According to HSE06, the (100) facet of ordered In<sub>0.4</sub>Al<sub>0.6</sub>Sb [I-4m2] (d<sub>slab</sub> = 6.7 Å) has a VBM depth below vacuum of 5.08 eV.